Simulation summary

* a Si dangling bond (backed by three O) near the interface of SiO2 on Si(110), 4.3 Å into the amorphous SiO2 from interface 2, total charge 0, reaction: Si-H + H2O → Si-OH + H2: RPBE (remark: one path at one site in one model; may include a change elsewhere in the stack; the reactants have a lower arrangement; not checked against measurements) energy of the initial state relative to the neutral passivated site alone and H2O in the gas 1.12 eV